compound, space group, case, method, result
SnF2, P41212, +2% biaxial strain in the (110) plane, GGA-PBE, wavenumber of the lowest-lying optical phonon at the Brillouin zone centre (negative if imaginary) 25.87 1/cm; average high-frequency dielectric constant 3.109; isotropically averaged refractive index n(λ → ∞) 1.763
Pb7S4Se3, R-3m, uniaxially strained by -3% along [11-20], GGA-PBEsol, volume 26.5 Å^3/atom
SnGe6Pb, P3m1, -, GGA-PBE, theoretical bandgap 0.00 eV
RbSbP2, Fd-3m, -, DFT-LDA, average DOS within approximately ±0.2 eV of the Fermi level 0.885 states/eV per atom